compound	symmetry	case	expt.	theory	remark	result
NaPSe3	P-1	(100) surface, 11.8 Å film	-	HSE06 hybrid DFT	-	computed band gap 2.3 eV
chalcopyrite silver indium sulfide	-	-	band gap 1.9 eV (chalcopyrite, direct, at unspecified low temperature, electroreflectance)	DSH	-	computed widest gap near the Fermi level 1.946 eV; computed gap between filled and empty levels 1.946 eV
plutonium trichloride	P6₃/m	Ca substitutional on Pu, 1 out of 6	-	DFT (PBEsol)	-	lattice constant a 7.295 Å; lattice constant c 4.128 Å; mean distance from the doped site to its 9 nearest neighbours 2.881 Å; change in volume per atom -0.454 %
nickel germanate	I4₁/amd	Bi substitutional on Ge, 1 out of 4	-	mBJ	-	net spin moment of the cell 15 μB; largest spin moment on one atom 1.761 μB
thulium trihydride(0001) surface	P6₃/mmc	12.8 Å slab	-	r2SCAN meta-GGA	doubtful: the cell isn't fully relaxed	density of states within about 0.2 eV of the Fermi level 1.178 states/eV per atom; spin polarisation near the Fermi level -97.52 %; largest spin moment on one atom 1.872 μB
corundum-type indium sulfide	-	Ge substitutional on S, 1 out of 18	-	vdW-DF-C09	doubtful	computed gap between filled and empty levels 0.255 eV
manganese disilicide(001) surface	I4/mmm	11.0 Å slab	-	LDA (VWN)	-	computed band gap 0.0 eV
TaPtSi	F-43m	-	-	DFT (PBEsol)	-	volume 18 Å³ per atom